Crystal, Symmetry, System, Theory, Remark, Maximum zone-center phonon frequency (no LO-TO splitting) [cm-1]
ZrSi2, Cmcm, -3% uniaxial strain along [100], r2SCAN meta-GGA, without LO-TO splitting, 466
ZrNbV4, F-43m, +0.5% strain applied along the [111] axis, PET-OMAD-S (machine-learned potential), without LO-TO splitting, 319